Simulation summary

TaAgAl (space group Imma) by EAM (force field) => Voigt–Reuss–Hill shear modulus 39.82 GPa, E_Hill 108.5 GPa, ν_VRH 0.363, longitudinal sound velocity vl (polycrystalline) 4.292 km s⁻¹, polycrystalline transverse sound velocity 1.990 km s⁻¹, Debye temperature derived from elastic moduli 257.6 K
Ta2CuPdAl2 (space group C2/m) by SevenNet-0 (machine-learned potential) => Voigt–Reuss–Hill shear modulus 55.65 GPa, E_Hill 149.7 GPa, ν_VRH 0.345, longitudinal sound velocity vl (polycrystalline) 4.717 km s⁻¹, polycrystalline transverse sound velocity 2.296 km s⁻¹, Debye temperature derived from elastic moduli 309.0 K
KNa2Au3P2 (space group R-3m) by PET-MAD-S 1.6 (machine-learned potential) => Voigt–Reuss–Hill shear modulus 9.94 GPa, E_Hill 27.07 GPa, elastic stiffness constant C11 39.41 GPa, elastic stiffness constant C12 27.74 GPa, elastic stiffness constant C13 24.45 GPa, elastic stiffness constant C33 66.29 GPa
Ta2FeCoPt4 (space group Cmmm) by EAM (force field) => Voigt–Reuss–Hill shear modulus 55.25 GPa, E_Hill 153.3 GPa, ν_VRH 0.387, longitudinal sound velocity vl (polycrystalline) 4.085 km s⁻¹, polycrystalline transverse sound velocity 1.752 km s⁻¹, Debye temperature derived from elastic moduli 241.8 K